First-principles data

SiClI* → SiCl* + I* on the Si-terminated tetragonal MoSi2(112) surface
functional: RPBE//rev-vdW-DF2
remark: not checked against measurements; the surface itself rearranges
reaction energy (each species adsorbed separately): -0.40 eV

Al [Fm-3m], N migration by the interstitial mechanism
functional: RPBE + harmonic transition-state theory on rescaled r2SCAN geometries and vibrations
remark: the same calculation in r2SCAN missed its lab check on diffusivities
log10 of the diffusivity in m²/s (100 °C): -18.4
log10 of the diffusivity in m²/s (400 °C): -12.8
log10 of the diffusivity in m²/s (800 °C): -10.2
activation energy of diffusion (Arrhenius slope at 400 °C): 0.93 eV
log10 of the diffusion prefactor D0 in m²/s (400 °C): -5.8

gas-phase H⁺ formation via e⁻ + CF3CH=CF2 → H⁺ + CF3CCF2 + 2e⁻, parent molecule: 1,1,3,3,3-pentafluoropropene
functional: PBE0-D3(BJ)//ωB97X-D3(BJ)
thermochemical threshold energy at 0 K: 18.53 eV

HfO2(100) thin-film capacitor (tetragonal P42/nmc phase, Mo(110) electrodes, short-circuited), 8 cation planes thick, clamped to the polar phase's lattice, pseudocubic indices, fourfold axis in the plane along the polar phase's long axis, bcc Mo strained to fit the film, abrupt single-domain model
functional: PBEsol with a finer k-mesh on r2SCAN+rVV10 geometries
remark: the same calculation in HSE06 missed its lab check
electron barrier (mean of both interfaces): 1.19 eV
hole barrier (mean of both interfaces): 3.24 eV

RuO(N,N'-dimethylacetamidinate) adsorbed on Ru(10-15), Me-amd: N,N'-dimethylacetamidinate
functional: rev-vdW-DF2
Ru-N bond length within the adsorbate: 2.03 Å
Ru-O bond length within the adsorbate: 1.96 Å

gaseous As(SiMe3)Cl, name: chloro(trimethylsilyl)arsenic
functional: ωB97M-V//ωB97X-D3(BJ)
remark: not checked against measurements
adiabatic ionization energy (the cation is rearranged): 7.72 eV

amorphous InGaZnO4 film surface with an areal OH density of 6.9/nm², inhibitor layer of butanethiol (bound by BuSH + OH* → C4H9S* + H2O), 1.16 nm² supercell
functional: r2SCAN+rVV10
remark: this method missed its lab check on layers' densities and losses; one patch of a glass that a learned potential made; the slab has a lower form
saturation coverage (until sites run out or further molecules gain over 1.0 eV less than the first): 5.2 molecules per nm²

Ta-doped β-Ga2O3 (C2/m, 1.67% of Ga sites substituted, 6.3×10²⁰ cm⁻³), neutral dopant in a periodic supercell, site coordinated by 6 O, undoped r2SCAN lattice parameters, without SOC
functional: r²SCAN
remark: not checked against measurements; one dopant per cell can't show mixed charge states
number of free electrons per dopant: 1

gas-phase fragmentation of NbFCl3⁺ to Cl⁺ and neutral NbFCl2
functional: ωB97M-V//ωB97X-D3(BJ)
remark: not checked against measurements
dissociation energy at 0 K: 8.96 eV

bare RuAl(110), surface Al atom (bonded to 6 Ru and 3 Al, and to In of the adsorbate; level with the adsorbate-free surface's top heavy atom; one of 2 alike) beside reacted InMe3 (split into CH3In (on Al and Ru) and 2 × CH3 (on Al and Ru)), coverage 1.00 per nm²
functional: r2SCAN on r2SCAN+rVV10 geometries
remark: other products may be lower
Bader charge of Al (ground state): 1.71 e
Bader charge of Al (with the core hole, counting its charge): 0.24 e
range of the initial-state Al 2p3/2 shifts over the like atoms (highest less lowest): 0.06 eV

α-cristobalite SiO2(101) with a single-silanol density of 4.9 nm⁻², band of the O-H stretch of OH bonded to Si (one mode per cell) at the reacting site before the step O-SiH3* + H2O → O-SiH2(OH)* + H2 (earlier: SiH3(NiPr2) binds at O-H and loses NiPr2 as HNiPr2), cell area 1.6 nm²
functional: r2SCAN+rVV10
remark: not checked against measurements
infrared intensity (per cell, field normal to the surface): 44 km/mol

wurtzite-structure (B4) CoO(0001) with 5.7 bridging OH per nm², standing in for the native oxide of cobalt, MoCl5 adsorbed on a full inhibitor layer of aniline (bound by aniline + OH* → C6H6N* + H2O; 3.6 per nm²), in-plane cell area 1.40 nm², pressure of the gas 10 Pa
functional: transition-state theory on optB88-vdW//r2SCAN+rVV10
remark: not checked against measurements; it binds more strongly between the inhibitors; the adsorbed precursor is ionized, so this holds only at about one per cell; this method nearly closes the oxide's gap; with estimated vibrations
log10 of the equilibrium fractional coverage by the intact molecule, ignoring reactions (400 °C): -0.1

interfacial W at coincident Ru(0001)/TaN(0001) (WC type, Ta-terminated), solute at the most open of the Ru sites, 1.01 nm² of interface per solute, matching 16:13 surface unit cells, rotated 13.9°, TaN at 2.2% and 2.2% strain
functional: r²SCAN
remark: not checked against measurements; an idealized interface, with no sites tried inside the TaN
segregation energy from a substitutional site in bulk Ru (negative if bound): 0.18 eV

w-AlN:Sc with Sc at 45.8% of cation sites, zero stress, one Al26Sc22N48 special quasirandom structure (SQS)
functional: r2SCAN+rVV10
static permittivity perpendicular to c (at fixed strain): 9.98
static permittivity along c (at fixed strain): 15.56

bare Cu(111), reaction [C6H6N]* + HfCp(NMe2)3 → NMe2* + [C6H6N]Hf(C5H5)(NMe2)2 (HfCp(NMe2)3 = (cyclopentadienyl)tris(dimethylamido)hafnium) at a full inhibitor layer of aniline (bound by aniline → C6H6N* + ½ H2; 5.4 per nm²), less one molecule per cell,, 1.48 nm² cell, gas at 10 Pa
functional: transition-state theory on optB88-vdW//r2SCAN+rVV10
remark: not checked against measurements; a higher saddle may lie on the way; a surface atom is drawn up, over an unknown barrier; an inhibitor lifts off the surface, over an unknown barrier; from a constrained structure, not a true saddle; the true top may be higher; with estimated vibrations
log10 of the rate constant of the reaction from the adsorbed state in s⁻¹ (250 °C): -11.5

a-GaZnO (Ga:Zn = 2:1), O atom (bonded to 3 Ga and 1 Zn; to 2 Ga and 1 Zn without the defect; 2.65 Å from the defect) at an O vacancy holding one H (charge +1; as H on metal; the missing O was bonded to 2 Ga and 1 Zn; nearest metals Ga at 1.8 Å, Zn at 2.0 Å, Ga at 2.5 Å, Zn at 3.1 Å and Ga at 3.3 Å)
functional: r²SCAN
remark: not checked against measurements; a learned potential made the glass; without the cell's charged background, about 0.2 eV higher per unit of positive charge; with the core hole its sign may differ
initial-state O 1s binding-energy shift (relative to its element's mean in the defect-free film): -0.14 eV
initial-state O 1s binding-energy shift (relative to the same atom without the defect): 0.13 eV

gaseous Pt(allyl)2, name: bis(allyl)platinum
functional: ωB97X-D3(BJ)
zero-point energy: 3.896 eV

short-circuited Pd(001)/PbTiO3(001)/Pd(001) capacitor with a tetragonal P4mm film, 16 cation planes thick, ending in TiO2 below and PbO above, fcc Pd strained to fit the film, abrupt single-domain model, polarized away from the top interface, planes counted from the interface that the polarization points away from
functional: r2SCAN+rVV10
remark: not checked against measurements
out-of-plane polar cation-anion offset in cation plane 13: 0.21 Å
out-of-plane polar cation-anion offset in cation plane 14: 0.18 Å
out-of-plane polar cation-anion offset in cation plane 15: 0.22 Å
out-of-plane polar cation-anion offset in cation plane 16: 0.19 Å

solid Co(C13H14) (C13H14 has SMILES c1c[cH-]c(CCCc2ccc[cH-]2)c1), molecular crystal, space group Pc, 2 formula units per primitive cell
functional: rev-vdW-DF2
remark: this method missed its lab check on differences between like compounds; this functional's sublimation energies depend on the pseudopotentials
static sublimation energy (no vibrations): 102.6 kJ/mol
sublimation enthalpy at 298 K (estimated as the static energy minus 2RT): 97.6 kJ/mol
energy to separate the crystal into unrelaxed molecules: 103.0 kJ/mol
energy change of a free molecule on relaxing from its shape in the crystal: -0.4 kJ/mol

gallium(III) nitride, cobalt incorporated on the gallium sublattice (Co_Ga), charge state 0, S = 2, approximately Cs symmetry
functional: r2SCAN on HSE06 geometries
net spin on all the Co atoms: 2.89 electrons
net spin on all the Ga atoms: 0.10 electrons
net spin on all the N atoms: 1.01 electrons

gas-phase reaction Ti(nBu)(NMe2)3 → Ti(NMe2)3 + nBu
functional: a collision-limit estimate on PBE0-D3(BJ)
remark: not checked against measurements
log10 of an upper bound on the high-pressure rate constant in s⁻¹ (200 °C): -6.6
log10 of an upper bound on the high-pressure rate constant in s⁻¹ (300 °C): -1.9
log10 of an upper bound on the high-pressure rate constant in s⁻¹ (400 °C): 1.4

clean Si0.75Ge0.25(001)-2×1, strained to the lattice of Si (−1.0%), reaction GeH4(g) → GeH3* + H* (dissociative adsorption) at the two atoms of one dimer (bare Ge and bare Ge), 2.36 nm² cell
functional: transition-state theory on r2SCAN+rVV10
remark: this method missed its lab check on barriers; one random arrangement of the alloy
log10 of the rate constant of crossing the barrier in s⁻¹ (from the adsorbed state, 800 °C): 9.6
log10 of the rate constant of crossing the barrier in s⁻¹ (from the adsorbed state, 1000 °C): 10.0

the reaction cyclo[C(CH2CH3)CH2CH2CH2CH2]* → cyclo[C(CH2CH3)CH2CH2CH2CH]* + H* on Al/Ni-terminated NiAl(110)
functional: r2SCAN+rVV10//rev-vdW-DF2
remark: the same calculation in rev-vdW-DF2 missed its lab check
activation barrier from the adsorbed reactant: 0.25 eV

anatase titania, chlorine interstitial defect (Cl_i)
functional: HSE
remark: a lower state may be missing; the host's gap is unsure; this method missed its lab check
transition level above valence band (+3/+1): 1.98 eV
transition level below conduction band (+3/+1): 1.70 eV
transition level above valence band (+1/-1): 2.43 eV
transition level below conduction band (+1/-1): 1.26 eV